[r2SCAN+rVV10] Y₃NTe₃ [No. 14], (110) facet: surface energy = 0.8 J/m²